Compound & Symmetry & System & Theory & Remark & Result & expt. \\
\hline
orthorhombic CsMg$_{3}$ZnPAs$_{2}$ & Pmm2 & -1% (010) biaxial strain & LDA & - & mean electron effective mass 0.23 m_e & - \\
LaHfSbO6 & P312 & - & r2SCAN & doubtful & hole mass (harmonic mean over directions) 3.427 m_e & - \\
trigonal Mg$_{4}$ZnHgAs$_{4}$ & P3m1 & - & r2SCAN & - & onset of strong absorption (10 per μm) 1.732 eV; reflectance at 589 nm 41.59 %; refractive index at 589 nm 4.294; extinction coefficient at 589 nm 1.174; refractive index at 193 nm 1.131; extinction coefficient at 193 nm 2.549 & - \\
NiAs-type aluminum arsenide & - & -1% (0001) biaxial strain & r2SCAN & - & calculated band gap 0.00 eV & unstrained AlAs (F-43m): band gap 2.17 eV (298 K) \\
Sn3Ge3S2Te4 & Pm & - & r2SCAN & - & calculated smallest direct gap 0.286 eV & - \\
monoclinic Ba$_{2}$SiSe$_{2}$S$_{2}$ & P2$_{1}$/m & - & r2SCAN & - & formation energy -1.79 eV/atom & - \\
hexagonal W$_{2}$MoSe$_{6}$ & P$\bar{6}$m2 & +1.5% (0001) biaxial strain, out-of-plane dimension fixed & GW (G0W0@HSE06) & - & calculated band gap 1.55 eV & - \\
trigonal NaInHfF$_{6}$ & P312 & +3% (10$\bar{1}$0) biaxial strain, out-of-plane dimension fixed & PBEsol & - & mean electron effective mass 0.75 m_e & - \\
monoclinic La$_{2}$YIn$_{3}$S$_{6}$ & C2/m & +2.25% (010) biaxial strain, out-of-plane dimension fixed & HSE06 & - & mean distance to the nearest neighbour 2.921 Å; shortest distance from S to its first shell of neighbours 2.772 Å; longest distance from S to its first shell of neighbours 3.427 Å & - \\
FeCo3Cd4 & P4/mmm & - & SevenNet-l3i5 (machine-learned potential) & doubtful: it relaxed to a cell whose proportions differ from the given one's by over 8%; without LO-TO splitting & highest zone-center phonon frequency 214 cm-1 & - \\
orthorhombic Ti$_{2}$Ni$_{3}$ & Cmcm & under uniaxial strain of +3% in the [100] direction, other dimensions fixed & MEAM (force field) & doubtful: it relaxed to a cell whose proportions differ from the given one's by over 8% & energy relative to the unstrained cell 5.234 meV/atom; uniaxial stress, positive in tension 4.109 GPa & - \\
Sn2PtS6 & C2/m & -1.5% biaxial strain in the (001) plane, other dimensions held & HSE06+D3 & - & mean distance to the nearest neighbour 2.442 Å; shortest distance from Sn to its first shell of neighbours 2.525 Å; longest distance from Sn to its first shell of neighbours 2.550 Å & - \\
tetragonal Fe$_{6}$PtPdAg$_{2}$ & P4mm & in the Fe$_{6}$PtPdNi$_{2}$ lattice & r2SCAN & - & density of states within about 0.2 eV of the Fermi level 0.579 states/eV per atom; largest spin moment on one atom 3.107 μB & - \\
trigonal Ti$_{4}$W$_{5}$ & P$\bar{3}$m1 & - & MS-B86bl & - & calculated band gap 0.00 eV & - \\
tetragonal LaCuSb$_{2}$O$_{7}$Cl & P4/mmm & - & PBEsol & - & volume 14.8 Å³/atom & - \\
cubic CaSnF$_{6}$ & Fm$\bar{3}$m & - & r2SCAN & - & density 3.008 g/cm³; mean distance to the nearest neighbour 2.009 Å; lattice constant a 8.445 Å; mean distance from the Sn site to its 6 nearest neighbours 1.974 Å & - \\
Al2Mo5 & R-3m & - & MS0 & - & volume 15.4 Å³/atom & - \\
tetragonal Na$_{2}$ZnSiTe$_{4}$ & I$\bar{4}$ & at a pressure of 2 GPa & PBEsol & - & volume 28.7 Å³/atom & - \\
orthorhombic SbNO & I2$_{1}$2$_{1}$2$_{1}$ & uniaxial strain ∥ [001]: -3% & HSE06 & - & calculated band gap 2.59 eV & - \\
Ca2AgBiS4 & P2/m & - & AM05 & doubtful & mean electron effective mass 0.32 m_e & - \\
tetragonal Ni$_{5}$CuAl$_{4}$ & P4/mmm & - & LDA & doubtful & density of states within about 0.2 eV of the Fermi level 0.481 states/eV per atom & - \\
rhombohedral Ti$_{2}$Nb$_{2}$C$_{3}$ & R$\bar{3}$m & - & PET-OMat-S (machine-learned potential) & - & lowest optical phonon at the zone centre (negative if imaginary) 104.3 cm⁻¹ & - \\
O & I4/mmm & at 6 GPa & LDA & - & density of states within about 0.2 eV of the Fermi level 0.320 states/eV per atom; mean Fermi velocity 6.539 10⁵ m/s & - \\
tetragonal Mn$_{3}$FePt$_{2}$ & P4/mmm & - & LDA & - & density of states within about 0.2 eV of the Fermi level 1.001 states/eV per atom; spin polarisation near the Fermi level 43.83 %; largest spin moment on one atom 3.396 μB; magnetocrystalline anisotropy (positive for an easy axis) 0.285 meV/atom; magnetocrystalline anisotropy per volume (positive for an easy axis) 3.513 MJ/m³; orbital moment of the most magnetic element 0.052 μB & - \\